DFT results

When adsorbed HCl on the Ni-terminated δ-phase Ni$_{2}$Si(100) slab (lattice parameters b < a < c) with a preadsorbed SiCl coverage of 3.8 nm⁻² (lateral cell area: 1.05 nm²) is calculated with rev-vdW-DF2, the minimum bond length from adsorbed-species chlorine to surface nickel is 2.33 Å and the Cl–H bond distance in the adsorbate is 1.32 Å.